Computed values

Si(100)-(2×1) passivated with one Cl per dimer atom (two per dimer), etch step (*Si)SiCl3 + *Si-Cl → *Si-*Si + SiCl4(g), where the two that stay were already bonded before the step (SiCl4 leaving, with a neighbour's Cl; once the site has reacted with 2 HCl), 1.18 nm² slab cell | transition-state theory on HSE06-D3(BJ)//r2SCAN+rVV10 with a CCSD(T) cluster correction (remark: r2SCAN+rVV10 missed its lab check on barriers; includes the strain of a crowded layer) | log10 of the rate coefficient for barrier crossing in s⁻¹ at 25 °C: -14.7 | log10 of the rate coefficient for barrier crossing in s⁻¹ at 250 °C: -2.5 | log10 of the rate coefficient for barrier crossing in s⁻¹ at 600 °C: 3.9
biaxially strained Cl-covered Si(001)-(2×1), ε = +1.5%, reaction Ge (second layer) + Si (top layer) → Ge (top layer) + Si (second layer) (direct exchange between the top two layers; the two bonded atoms swap places directly, with no adatom or vacancy to help), in-plane supercell area 2.44 nm² | transition-state theory on r2SCAN+rVV10 (remark: not checked against measurements) | log10 of the rate coefficient for crossing the barrier, in s⁻¹, at 400 °C: -12.5 | log10 of the rate coefficient for crossing the barrier, in s⁻¹, at 600 °C: -6.4 | log10 of the rate coefficient for crossing the barrier, in s⁻¹, at 800 °C: -2.7 | log10 of the rate coefficient for crossing the barrier, in s⁻¹, at 1000 °C: -0.1
α-cristobalite SiO2(101) with 4.9 single Si-OH groups per nm², reaction O-Hf(C5H5)(NMe2)2* + HCOOH → O-Hf(C5H5)(NMe2)(O2CH)* + HNMe2 (co-reactant's ligand exchange; following O-H* + HfCp(NMe2)3 → O-Hf(C5H5)(NMe2)2* + HNMe2; the grafted Hf is bonded to one O of the surface), in-plane supercell area 1.63 nm² | transition-state theory on rev-vdW-DF2//r2SCAN+rVV10 (remark: r2SCAN+rVV10 missed its lab check on barriers) | log10 k_ads→TS (k in s⁻¹) at 300 °C: 11.5 | log10 k_ads→TS (k in s⁻¹) at 400 °C: 11.6
β-Si3N4 (0001) surface with NH2 and NH densities of 6.0 and 6.0 nm⁻², respectively, reaction N-H* + BCl3 → N-BCl2* + HCl (first ligand exchange), in-plane supercell area 1.50 nm² | transition-state theory on RPBE//r2SCAN+rVV10 (remark: r2SCAN+rVV10 missed its lab check on barriers; the saddle may be that of another motion) | log10 k_ads→TS (k in s⁻¹) at 100 °C: 3.2 | log10 k_ads→TS (k in s⁻¹) at 200 °C: 5.3 | log10 k_ads→TS (k in s⁻¹) at 300 °C: 6.7 | log10 k_ads→TS (k in s⁻¹) at 400 °C: 7.6
H-covered Ge(001)-2×1, reaction H* + H* → H2(g) (recombinative desorption; both atoms leave one Ge atom) with both atoms from the first of two neighbouring top atoms that aren't dimerised (GeH-H and GeH-H), 2.56 nm² cell | transition-state theory on HSE06-D3(BJ)//r2SCAN+rVV10 (remark: r2SCAN+rVV10 missed its lab check on barriers) | log10 of the rate coefficient for crossing the barrier, in s⁻¹, at 300 °C: -1.0 | log10 of the rate coefficient for crossing the barrier, in s⁻¹, at 400 °C: 1.2 | log10 of the rate coefficient for crossing the barrier, in s⁻¹, at 500 °C: 2.8
hydroxylated β-Ga2O3(010) with a terminal-OH coverage of 5.8 per nm² and a bridging-OH coverage of 5.8 per nm², reaction O-H* + MoO2Cl2 → O-MoO2Cl* + HCl (first ligand exchange), in-plane supercell area 1.37 nm² | transition-state theory on HSE06-D3(BJ)//r2SCAN+rVV10 (remark: r2SCAN+rVV10 missed its lab check on barriers; a higher saddle may lie on the way) | log10 k_ads→TS (k in s⁻¹) at 100 °C: -0.1 | log10 k_ads→TS (k in s⁻¹) at 200 °C: 2.6 | log10 k_ads→TS (k in s⁻¹) at 300 °C: 4.3 | log10 k_ads→TS (k in s⁻¹) at 400 °C: 5.6
Rh(111) with a terrace Cl density of 1.0 per nm², etch step *RhCl + *Cl → RhCl2(g) (the Rh is an adatom, and takes Cl from the terrace), 0.99 nm² slab cell | transition-state theory on RPBE//r2SCAN+rVV10 (remark: not checked against measurements; a higher saddle may lie on the way; its electronic state is in doubt; r2SCAN+rVV10's magnetism here may be an artefact; the products lie above the transition state) | log10 of the rate coefficient for barrier crossing in s⁻¹ at 25 °C: 11.8